Calculated properties

DFT-r2SCAN predicts that a non-defective Al–O bond near the a-Al2O3/In2O3(001) (bixbyite) interface (2.0 Å into the amorphous Al2O3 from interface 2, total charge 0, reaction: Al-O + H2 → Al-H + H-O) (remark: one path at one site in one model; may include a change elsewhere in the stack; an end point may not be fully relaxed; not checked against measurements) has an energy at the top of the minimum-energy path relative to the unreacted neutral site and isolated H2 of 2.42 eV and a final-state energy relative to the isolated neutral site and gas-phase H2 of 1.84 eV.
r2SCAN+rVV10 predicts that V_O near the a-Al2O3/a-InGa3Zn2O8 interface (1.7 Å into the amorphous InGa3Zn2O8 from interface 2, total charge 0, reaction: the O vacancy + H2 → 2 H on its cations) (remark: one path at one site in one model; more than one step, with one saddle converged; not checked against measurements) has an energy at the top of the minimum-energy path relative to the unreacted neutral site and isolated H2 of 1.46 eV.
RPBE predicts that an O vacancy near the interface of amorphous HfO2 on amorphous InGa3Zn2O8 (0.7 Å into the amorphous InGa3Zn2O8 from interface 1, total charge 0, reaction: the O vacancy + H2 → 2 H on its cations) (remark: one path at one site in one model; an end point may not be fully relaxed; more than one step, with one saddle converged; not checked against measurements) has an energy at the top of the minimum-energy path relative to the unreacted neutral site and isolated H2 of 2.13 eV.
r2SCAN+rVV10 predicts that ordinary Ga–O bond in the vicinity of the interface of amorphous HfO2 on amorphous InGaZnO4 (1.4 Å into the amorphous InGaZnO4 from interface 2, total charge 0, reaction: among the atoms of Ga-O + H2, a step that breaks Ga-O and H-H and forms Ga-O, In-H, Zn-O and O-H) (remark: one path at one site in one model; a more direct path may be much lower; not checked against measurements) has an energy at the top of the minimum-energy path relative to the unreacted neutral site and isolated H2 of 2.20 eV.
DFT-r2SCAN gives normal Si-Si bond near the interface between Si(001) and SiO2 (0.2 Å into the amorphous SiO2 from interface 2, total charge 0, reaction: Si-Si + H2 → Si-H + H-Si) (remark: one path at one site in one model; a route with other bond changes is lower; not checked against measurements) an energy at the top of the minimum-energy path relative to the unreacted neutral site and isolated H2 of 2.72 eV.
r2SCAN+rVV10 gives a V_S defect in the vicinity of the interface between hBN and the MoS2 monolayer (1.5 Å into the monolayer MoS2 from interface 1, total charge 0, reaction: the S vacancy + H2 → 2 H on its cations) (remark: one path at one site in one model; may include a change elsewhere in the stack; a lower spin state wasn't relaxed; not checked against measurements) an energy at the top of the minimum-energy path relative to the unreacted neutral site and isolated H2 of 0.67 eV.
DFT-r2SCAN predicts that ordinary Al–O bond in the vicinity of the interface of amorphous Al2O3 on amorphous InGaZnO4 (0.8 Å into the amorphous Al2O3 from interface 2, total charge 0, reaction: Al-O + H2 → Al-H + H-O) (remark: one path at one site in one model; a doubtful saddle; no saddle lies above both ends; not checked against measurements) has an energy at the top of the minimum-energy path relative to the unreacted neutral site and isolated H2 of 1.25 eV.
DFT-HSE06 gives a regular Si-Si bond near the interface of SiO2 on relaxed Si0.25Ge0.75(001) (0.7 Å into the Si0.25Ge0.75 from interface 2, total charge 0, reaction: Si-Si + H2 → Si-H + H-Si) (remark: one path at one site in one model; a route with other bond changes is lower; not checked against measurements) an energy at the top of the minimum-energy path relative to the unreacted neutral site and isolated H2 of 3.10 eV.
r2SCAN+rVV10 predicts that a regular Al-O bond near the interface of Al2O3 on GaN(0001) (1.6 Å into the amorphous Al2O3 from interface 1, the Ga face, (0001), of GaN against Al2O3, total charge 0, reaction: among the atoms of Al-O + H2, a step that breaks Ga-O, O-Al and H-H and forms Ga-H and O-H) (remark: one path at one site in one model; a more direct path may be much lower; not checked against measurements) has an energy at the top of the minimum-energy path relative to the unreacted neutral site and isolated H2 of 1.63 eV.
r2SCAN+rVV10 predicts that an O vacancy near the interface of amorphous Al2O3 on β-Ga2O3(-201) (6.0 Å into the β-Ga2O3 from interface 1, total charge 0, reaction: the O vacancy + H2 → 2 H on its cations) (remark: one path at one site in one model; not checked against measurements) has an energy at the top of the minimum-energy path relative to the unreacted neutral site and isolated H2 of 2.71 eV and a final-state energy relative to the isolated neutral site and gas-phase H2 of 0.77 eV.
DFT-r2SCAN gives a regular Hf-O bond near the interface of amorphous HfO2 on amorphous InGaZn4O7 (0.9 Å into the amorphous HfO2 from interface 1, total charge 0, reaction: Hf-O + H2 → Hf-H + H-O) (remark: one path at one site in one model; not checked against measurements) an energy at the top of the minimum-energy path relative to the unreacted neutral site and isolated H2 of 1.27 eV and a final-state energy relative to the isolated neutral site and gas-phase H2 of 0.46 eV.
RPBE gives an O vacancy near the interface of amorphous HfO2 on amorphous In2O3 (1.0 Å into the amorphous HfO2 from interface 1, total charge 0, reaction: the O vacancy + H2 → 2 H on its cations) (remark: one path at one site in one model; an end point may not be fully relaxed; may include a change elsewhere in the stack; more than one step, with one saddle converged; not checked against measurements) an energy at the top of the minimum-energy path relative to the unreacted neutral site and isolated H2 of 1.63 eV.